ZrO2, tetragonal, S.G. P42/nmc (clamped to the polar phase's (111) plane at +2% biaxial strain, in its own lowest orientation) was studied in HSE06 on r²SCAN+rVV10 geometries (remark: not checked against measurements), where its calculated band gap equals 5.68 eV. Within CCSD(T) with measured sublimation enthalpies and rev-vdW-DF2's formation energy of the solid, the reaction Ni(acac)2(g) + 4 SiH2Cl2(g) → NiSi2(s) + 2 CH3C(O)CHCCH2(g) + 2 SiCl2(g) + H2(g) + 4 HCl(g) + 2 H2O(g) (acac: acetylacetonate) is found to have a reaction enthalpy at 298 K of 7.85 eV. Within r²SCAN-D4//ωB97X-D3(BJ), gaseous CpH (name: cyclopentadiene) (remark: this method's mean absolute error is over its lab check's limit) is found to have a vertical ionization energy of 8.38 eV. A substitutional hydrogen impurity at the fluorine site in α-aluminum fluoride was studied in DD-RSH-CAM, where its distance from the H atom to its nearest neighbour, F (charge +2) equals 1.00 Å, its displacement of the H atom from the lattice site (charge +2) equals 3.98 Å, its distance from the H atom to its nearest neighbour, Al (charge 0) equals 1.74 Å and its displacement of the H atom from the lattice site (charge 0) equals 0.03 Å. polar orthorhombic (Pca21) Hf0.5Zr0.5O2 with Sr on 6.25% of the cation sites and compensating vacancies on 3.12% of the O sites ((001) film at -2% biaxial strain, one quasi-random Hf15Zr15Sr2O62 cell, single domain, axis 1 the long one and 3 along the polarization as counted from fluorite) was studied in r²SCAN+rVV10 (remark: not checked against measurements), where its elastic constant C44 equals 91 GPa, its elastic constant C55 equals 87 GPa and its elastic constant C66 equals 120 GPa. Within rev-vdW-DF2, CH3OH adsorbed on Al-terminated RuAl(100) (remark: this method missed its lab check on binding energies) is found to have a harmonic free energy of adsorption at 10 Pa (200 °C) of 0.43 eV, a harmonic free energy of adsorption at 10 Pa (300 °C) of 0.66 eV and a harmonic free energy of adsorption at 10 Pa (400 °C) of 0.89 eV. A substitutional boron impurity at the gallium site neighboring a substitutional boron impurity at the gallium site in gallium nitride (GaN) (charge +1, spin 1/2, about C1 symmetry, nucleus: N with 1 B at 1.60 Å and 2 Ga at 2.00 to 2.01 Å, with the most spin) was studied in PBEsol on HSE06 geometries, where its isotropic ¹⁴N hyperfine coupling a equals 22.4 MHz, its axial ¹⁴N hyperfine coupling b (A∥ = a + 2b) equals 31.8 MHz, its quadrupole coupling eQVzz/h of ¹⁴N equals 2.91 MHz and its net spin on the atom (in its Voronoi cell) equals 0.686 electrons. Within LAK with a full core hole on r²SCAN geometries, an O atom (neighbours Ga at 1.90 Å (which has 4 O), Zn at 1.99 Å (4 O), Zn at 2.19 Å (5 O), In at 2.25 Å (6 O)) in amorphous phase of InGaZnO4 (3 K/ps quench) (defect-free, quenched sample 2, 1 eV broadening, energy scale calibrated to ZnO's measured peak) (remark: such values missed their lab check; a learned potential made the glass) is found to have an onset of the O K-edge absorption (where the cross-section reaches 0.25 Mb) of 532.30 eV, a centroid of the O K-edge absorption (over 528 to 548 eV) of 538.12 eV, a peak energy of the O K-edge absorption (1st of 2 peaks) of 534.0 eV and a peak energy of the O K-edge absorption (2nd of 2 peaks) of 536.6 eV. Within HSE06 hybrid DFT, a carbon-vacancy complex in silicon (Si) (charge -1, spin 1/2, about Cs symmetry, nucleus: C with 3 Si at 1.86 Å, part of the defect, 4.35 Å from the atom with the most spin) is found to have a principal ¹³C hyperfine value (smallest in size) of 2.48 MHz, a principal ¹³C hyperfine value (middle in size) of 2.48 MHz, a principal ¹³C hyperfine value (largest in size) of 8.13 MHz and a core-polarization part of the isotropic ¹³C hyperfine coupling of -2.04 MHz. a shorted capacitor of polar (Pca21) Hf0.5Zr0.5O2 (001) between N-ended VN(111) electrodes (8 cation planes thick, ordered alloy, rock-salt VN strained to fit the film, abrupt single-domain model, polarization counted from cubic fluorite) was studied in PBEsol on r²SCAN+rVV10 geometries (remark: the same calculation in HSE06 missed its lab check; an electrode reconstructed; sensitive to spin), where its electron barrier (interface that the polarization points away from) equals 1.68 eV, its electron barrier (interface that the polarization points toward) equals 2.64 eV, its hole barrier (interface that the polarization points away from) equals 2.42 eV and its hole barrier (interface that the polarization points toward) equals 1.47 eV. The reaction O-H* + RuO4 → O-RuO3(OH)* on hydroxylated wurtzite ZnO(0001) (5.6 bridging OH/nm²) (1.08 nm² cell) was studied in rev-vdW-DF2//r²SCAN+rVV10 (remark: r2SCAN+rVV10 missed its lab check on barriers; a higher saddle may lie on the way; the path was followed in a higher electronic state; the polar slab has an unscreened field), where its transition-state energy (relative to the separated reactants) equals -0.55 eV. Mo in place of one Si atom in the top plane of the Si-terminated NbSi2(10-12) surface (Mo relaxes off the site) was studied in BEEF-vdW on rescaled rev-vdW-DF2 geometries (remark: the same calculation in rev-vdW-DF2 missed its lab check on pure metals), where its substitution energy (Mo taken from solid Mo, Si returned to solid Si) equals 2.29 eV and its segregation energy (from the like site 4.1 Å deep, negative if this site is favored) equals 0.10 eV. Within ωB97M-V with measured sublimation enthalpies and rev-vdW-DF2's formation energy of the solid, the reaction Rh(acac)3(g) + Al(C2H5)3(g) → RhAl(s) + 3 CH3CHO(g) + 6 C2H4(g) + 3 CO(g) (acac: acetylacetonate) (remark: this method missed its lab check) is found to have a reaction enthalpy at 298 K of 4.45 eV. Within scalar-relativistic PBE0, a single gas-phase pair of neutral B and Na atoms (lowest electronic state found, head-on collision, by centre-of-mass energy) (remark: not checked against measurements) is found to have a distance of closest approach (at 1000 eV) of 0.2342 Å and a distance of closest approach (at 3000 eV) of 0.1268 Å. Within HSE06 on r²SCAN+rVV10 geometries, layered hexagonal (held flat) AlN with Sc on 33.3% of the cation sites (clamped to the wurtzite phase's (0001) plane at +3% biaxial strain, one quasi-random Al32Sc16N48 cell) (remark: not checked against measurements) is found to have a highest filled level relative to the wurtzite film's (aligned at the anions) of 0.83 eV and a lowest empty level relative to the wurtzite film's (aligned at the anions) of -0.32 eV. A substitutional arsenic impurity at the nitrogen site in aluminum nitride (AlN) (in its lowest form at each charge) was studied in r2SCAN meta-GGA (remark: the spin is unsure; not checked against measurements), where its lowest principal value of the elastic dipole (positive if it expands the crystal) (charge +2, Fermi level at the valence band top) equals 14.0 eV, its middle principal value of the elastic dipole (positive if it expands the crystal) (charge +2, Fermi level at the valence band top) equals 21.2 eV and its highest principal value of the elastic dipole (positive if it expands the crystal) (charge +2, Fermi level at the valence band top) equals 28.0 eV. Within r²SCAN ΔSCF on r²SCAN+rVV10 geometries, a Cl atom (in Cl2Si; bonded to Si, and to Ir of the surface) of reacted SiH2Cl2 (split into Cl2Si (on Ir) and 2 × H (on Ir)) on uncovered (111) face of iridium (coverage 0.98 per nm²) (remark: not checked against measurements; other products may be lower) is found to have a core-level Cl 2p3/2 binding-energy shift (relative to Cl bonded to Si in gaseous SiH2Cl2, after adding the adsorbate-free surface's work function) of -2.06 eV, an initial-state part of the Cl 2p3/2 shift (relative to Cl bonded to Si in gaseous SiH2Cl2, after adding the adsorbate-free surface's work function) of 1.09 eV and a final-state (screening) part of the Cl 2p3/2 shift (relative to Cl bonded to Si in gaseous SiH2Cl2, after adding the adsorbate-free surface's work function) of -3.15 eV. An O atom (bonded to 1 In, 1 Ga and 1 Zn at 1.85 to 2.13 Å) in amorphous 1:2:1 indium-gallium-zinc oxide (defect-free, quenched sample 2) was studied in r2SCAN meta-GGA (remark: such values missed their lab check; a learned potential made the glass), where its quadrupole coupling C_Q of ¹⁷O equals 4.33 MHz and its field-gradient asymmetry η equals 0.75. Within r²SCAN+rVV10, the NiSi2/AlN/NiSi2 stack in short circuit ((0001)-oriented wurtzite film, Si-terminated (001) electrodes) (8 cation planes thick, fluorite-type NiSi2 strained to fit the film, abrupt single-domain model) (remark: the same calculation in HSE06 missed its lab check; an electrode reconstructed) is found to have an electron barrier (interface that the polarization points away from) of 1.54 eV, an electron barrier (interface that the polarization points toward) of 2.29 eV, a hole barrier (interface that the polarization points away from) of 3.41 eV and a hole barrier (interface that the polarization points toward) of 2.66 eV. The reaction Si-N + H2S → Si-SH + H-N of one molecule with one Si-N bond in a-SiCN:H with 39 at.% H (modeled as Si36N22C28H54) (at one 1.79 Å bond picked for a low product, with the attacked Si bonded to 4 N, and the leaving N to 3 Si at angles of 112° and 127° to the bond) was studied in PBE0-D3(BJ) on r²SCAN+rVV10 geometries (remark: barely checked against measurements; the glass is a bond-switching model; probably about 0.2 eV too low, to judge by coupled cluster on molecules), where its transition-state energy (relative to the free gas and the empty glass) equals 3.83 eV and its activation barrier (from the molecule's lowest state beside the bond) equals 4.28 eV. the rock-salt phase of Al0.67Sc0.33N containing 6.25 at.% Be (cation basis) with a compensating N-site vacancy fraction of 2.08% (stress-free, one quasi-random Al29Sc16Be3N47 cell) was studied in r²SCAN+rVV10, where its effective coordination number of N equals 5.4 and its mean bond length of N equals 2.065 Å. an interstitial H2 molecule in amorphous In-Ga-Zn oxide (In:Ga:Zn = 2:3:1) (mean over sites beside voids) was studied in HISS (remark: a learned potential made the glass; not checked against measurements), where its lowest single-hop barrier (charge 0, from H2 to one H on metal and a hydroxyl) equals 0.68 eV and its lowest single-hop barrier (charge 0, H2 moves to another place) equals 1.05 eV. Within LC-ωPBE-D3(BJ)/SMD//B3LYP-D4, the oxidation of the Si-Si linkage in SiH2(SiH3)-SiH3 (a molecular model of silicon) in aqueous media with H2O2 as the oxidant (3 further explicit waters, etchant at 1 mol/L, multistep oxidation) (remark: this method missed its lab check; the change with temperature is unreliable) is found to have a log10 of the Eyring rate per bond in s⁻¹ (80 °C, 1 mol/L of etchant) of -11.5. The removal of one surface atom as SiF(g) on 4H-SiC(0001), with one H on each top Si atom, after replacing 1.0 H per nm² by F (0.98 nm² cell) was studied in RPBE//r²SCAN+rVV10 (remark: not checked against measurements; an upper bound; on the hexagonally stacked one of this polytype's two terraces), where its removal energy (at the easiest site found, with any ligands taken from the surface) equals 8.52 eV. Al(N(CH3)2)Br(ads) → Al(N(CH3)2)(ads) + Br(ads) on γ-TiAl(110) (Al termination) was studied in RPBE//rev-vdW-DF2 (remark: this method puts whole depositions too far uphill), where its reaction energy (each species adsorbed separately) equals 0.78 eV. Within rev-vdW-DF2, the transition state for diffusion of B into the Al/Ni-terminated NiAl(110) surface (1.4 B atoms/nm², between its most stable site on the surface and that up to 2.15 Å deep) is found to have a height of B above the clean surface's top atoms of -0.39 Å, a distance from B to the nearest Ni of 1.90 Å, a distance from B to the nearest Al of 2.09 Å and a Bader charge of B of -1.17 e. Within harmonic transition-state theory on optB88-vdW//rev-vdW-DF2, the decomposition of surface-bound SiFN(CH3)2 to surface-bound N(CH3)2 and SiF on silicon-terminated C54-TiSi2(111) (remark: the same calculation in rev-vdW-DF2 missed its lab check on barriers; a lower minimum than the products' lies just after the saddle) is found to have a log10 of the backward rate constant in s⁻¹ (300 °C, per site at unit coverages) of 10.1. the gas-phase reaction NiCl2(PMe3)2 → NiCl(PMe3)2 + Cl was studied in a collision-limit estimate on CCSD(T)//PBE0-D3(BJ) (remark: not checked against measurements; a ground state's spin is unsure), where its log10 of an upper bound on the high-pressure rate constant in s⁻¹ (200 °C) equals -19.0, its log10 of an upper bound on the high-pressure rate constant in s⁻¹ (300 °C) equals -12.6 and its log10 of an upper bound on the high-pressure rate constant in s⁻¹ (400 °C) equals -8.1. a single Mo adatom on Co(0001) with a quarter monolayer of C was studied in RPBE (remark: the adatom is metastable, as it's lower once it enters or rearranges the surface; the added element's arrangement is assumed), where its distance to the nearest C atom (at its lowest site) equals 1.95 Å, its height above the clean surface's outermost atom (at its lowest site) equals 1.38 Å, its Bader charge (at its lowest site) equals 1.18 e and its magnitude of its Hirshfeld spin moment (at its lowest site) equals 0.51 μB. Within rev-vdW-DF2, the reaction Ru(CF3C(O)CC(CF3)O)(hfac)* → Ru(hfac)* + CF3C(O)CC(CF3)O* on Ru(0001) (hfac: hexafluoroacetylacetonate) (remark: the barrier may be too low, as DFT didn't follow the whole path; DFT didn't follow the whole path) is found to have a Ru-O distance in the transition state (breaking bond) of 3.10 Å, a magnitude of the transition state's imaginary frequency (rigid slab) of 22 cm-1, a net Bader charge on the adsorbate in the transition state of -2.13 e and a zero-point correction to the forward barrier of -0.08 eV. Within binary-encounter-Bethe (BEB) theory on Hartree-Fock orbitals with an ωB97M-V threshold, gaseous PH(OMe) (name: hydrido(methoxo)phosphorus) (remark: not checked against measurements) is found to have a total electron-impact ionization cross section at 70 eV of 7.99 Å², a total electron-impact ionization cross section at 100 eV of 7.78 Å², a total electron-impact ionization cross section at 200 eV of 6.17 Å², a total electron-impact ionization cross section at 500 eV of 3.62 Å² and a total electron-impact ionization cross section at 1000 eV of 2.19 Å². the gas-phase dissociative electron attachment e⁻ + EtCpH → C5H5 (SMILES [C]1=CC=CC1) + C2H5⁻ (parent molecule: 1-ethylcyclopentadiene) was studied in PBE0-D3(BJ)//ωB97X-D3(BJ) (remark: not checked against measurements), where its thermochemical threshold energy at 0 K equals 4.82 eV.